DFT results

formula & space group & theory & remark & ΔH$_{mix}$ relative to PbS (Fm-3m) and SnS (Fm-3m) [meV/atom] \\
\hline
SnPb3S4 & Pm-3m & LDA & doubtful: the cell and its end members may not have kept one structure & 3.086 \\